Calculated properties

Calculations on the (010) face of BiO8SbY2 in Cmmm (7.2 Å thick film) with PBEsol yield an electron affinity of 6.45 eV. Calculations on a sheet of ordered In0.5Ga0.5Se in C2/m (2-layer) with rev-vdW-DF2 yield an electron affinity of 4.69 eV. Calculations on the (101) face of Ba3Lu2O6 in I4/mmm (8.4 Å thick film) with PBEsol yield an electron affinity of 1.44 eV. With r²SCAN, we obtain for the (11-20) face of AsGa2N in R3m (3.6 Å thick film) an electron affinity of 3.30 eV. With PBEsol, we obtain for the (010) face of AlGaInP3 in Cc (17.8 Å thick film) an electron affinity of 4.20 eV. With PBEsol, we obtain for the (010) face of ClH2HoO2 in P21/m (5.4 Å thick film) an electron affinity of 5.49 eV. With r²SCAN, we obtain for a (100) film of GaInN3Y (thickness ≈ 11 Å, indices referred to the ordered cell, P substituted for the outermost N) an electron affinity of 5.45 eV. With N12-SX, we obtain for the (110) surface of MgVO3 in Cmcm (14.0 Å film) an electron affinity of 2.14 eV. With LDA, we obtain for the (010) face of NbO6SnTa in Cm (7.7 Å thick film) an electron affinity of 4.00 eV. With HSEsol, we obtain for the (010) face of Ba2Li2S5Th in C2/m (8.4 Å thick film) an electron affinity of 2.32 eV. With BEEF-vdW, we obtain for the (110) surface of KAuC2 in P4/mmm (9.0 Å film) an electron affinity of 3.01 eV. With HSE06+D3, we obtain for a sheet of InSiTe3 in P-31m (3-layer) an electron affinity of 4.41 eV. With TASK, we obtain for a sheet of Al2Se5 in C2/m (4-layer) an electron affinity of 3.46 eV. With rMS-RPBEl, we obtain for the (100) face of H2InO5P in P-1 (10.4 Å thick film) an electron affinity of 4.42 eV. With r²SCAN, we obtain for the (10-10) face of GeNaSb in P63mc (7.0 Å thick film) an electron affinity of 3.39 eV. With MS-PBEl, we obtain for the (100) surface of InGa2Al3P6 in C2 (17.6 Å film) an electron affinity of 4.18 eV.